DFT results

Within PBEsol, Fr6H2BrF3 in Cm, No. 8 (remark: doubtful: the cell and its end members may not have kept one structure) is found to have an enthalpy of mixing ΔH_mix from the P-3m1 end members Fr3HF2 and Fr3HBr2 of 26.84 meV atom⁻¹.